First-principles data

## Y4AuPTe2 [P2/m, no. 10]
r2SCAN+rVV10 results
plasma energy ħω_p: 2.53 eV
rms Fermi velocity ⟨v_F²⟩^(1/2): 3.28 ×10⁵ m/s
product of resistivity and mean free path: 27.1 ×10⁻¹⁶ Ω m²
lowest plasma frequency ωp: 2.38 eV
maximum plasma energy ħω_p: 2.77 eV
ρλ along the most favorable axis: 23.4 ×10⁻¹⁶ Ω m²